BaHgPdF6 (C2) was studied in DFT (r2SCAN), where its electron effective mass equals 2.30 electron masses.
YNi4Ge (Cmmm) was studied in DFT (r2SCAN), where its unscreened plasma energy of free electrons equals 4.36 eV, its least unscreened plasma energy over polarisations equals 3.82 eV, its lowest plasmon equals 16.26 eV, its plasmonic quality −ε1/ε2 at 633 nm equals 0.48, its sunlight absorbed by an opaque piece equals 34 % and its daylight through a 10 nm film equals 29 %.
AcGeSbO6 (P-31c) was studied in r2SCAN shifted to the HSE06 gap, where its refractive index at long wavelengths equals 1.85, its electronic permittivity equals 3.42, its refractive index at 589 nm equals 1.87, its birefringence at long wavelengths equals 0.015, its birefringence at 589 nm equals 0.016 and its Abbe number equals 51.
Within DFT (r2SCAN), Ba4LuIr3O12 (R-3m) is found to have a nearest neighbours (Ir–O) of 1.95 Å, a nearest neighbours (Lu–O) of 2.16 Å and a nearest neighbours (Ba–O) of 2.88 Å.
Within r2SCAN+U, Ni2Co3O8 (P-1) is found to have a plasma frequency of 0.43 eV, a rms Fermi velocity of 1.22 ×10⁵ m/s, a resistivity times mean free path of 362 ×10⁻¹⁶ Ω m², a lowest plasma frequency of 0.10 eV, a highest plasma frequency of 0.59 eV and a resistivity times mean free path along best axis of 208 ×10⁻¹⁶ Ω m².
C26H26N2S4 (P1) was studied in r2SCAN+rVV10, where its hole mass (at 11° from a) equals 0.78 m_e and its hole mass (at 11° from the normal to the ac plane) equals 3.3 m_e.
Sr5ZnGa2 (I4/mcm) was studied in DFT (r2SCAN), where its elastic constant (C11) equals 32.7 GPa, its elastic constant (C12) equals 22.7 GPa, its elastic constant (C13) equals 15.9 GPa, its elastic constant (C33) equals 38.6 GPa, its elastic constant (C44) equals 14.8 GPa and its elastic constant (C66) equals 20.6 GPa.
PuBrCl3 (Cmcm) was studied in r2SCAN+rVV10, where its other spins edge below the valence band top equals 0.37 eV and its other spins edge above the conduction band bottom equals 1.31 eV.